Within PET-OMat-S (machine-learned potential), orthorhombic perovskite NaTaO3 (Pnma) (-2% strain applied along the [001] axis) is found to have an E_strained − E_unstrained of 3.016 meV per atom and an axial stress under uniaxial loading (tensile positive) of -4.014 GPa. Within PET-MAD-S 1.6 (machine-learned potential), Y2ScIn3N6 (C2) (uniaxially strained by +2.4% along [001], zero transverse strain) is found to have an E_strained − E_unstrained of 7.216 meV per atom and an axial stress under uniaxial loading (tensile positive) of 7.136 GPa.